DFT results

Crystal  Symmetry  Theory  Remark  B/G  Longitudinal elastic wave velocity (vl) [km/s]  vt [km/s]  Average sound speed v_avg [km/s]  Characteristic Debye temperature Θ [K]  Minimum lattice contribution to the thermal conductivity [W/m-K]
K₃GaS₃  P2₁/c, #14  r²SCAN+rVV10  -  2.74  3.74  1.85  2.08  206  0.46
CoSn₄  P4/mmm, #123  DFT (r2SCAN)  metallic, and in good metals electrons carry most of the heat  1.67  4.02  2.32  2.58  269  0.59